Simulation summary

According to transition-state theory on r2SCAN+rVV10 (no better than guessing on published processes), the initial uptake of Mo(CO)6 after the inhibitor butylphosphonic acid (100 Pa; a full layer wherever it stays) on clean molybdenum (110) versus OH-terminated amorphous SiO₂ (4.1 OH/nm²) (P_prec = 10 Pa) (remark: this method missed its lab check on sticking probabilities; first steps on ideal surfaces, not a film's selectivity; one patch of a glass that a learned potential made; the slab has a lower form; this approach missed its lab check on selectivity; uptake on Mo(110) may be too low; uptake on SiO2 may be too high) has a log10 of the Mo(110)/SiO₂ uptake rate ratio at 150 °C of -65.3, a log10 of the Mo(110)/SiO₂ uptake rate ratio at 250 °C of -53.6 and a log10 of the Mo(110)/SiO₂ uptake rate ratio at 350 °C of -45.7.